{"compound": "Sr3AgBi3", "space_group": "C2/m", "method": "r2SCAN+rVV10", "N(EF) [per eV per atom]": 0.11}
{"compound": "RaLa₂CoS₅", "space_group": "I4/mcm, no. 140", "method": "DFT-r2SCAN", "site-averaged Co spin moment (incl. induced contributions) [μB]": 3}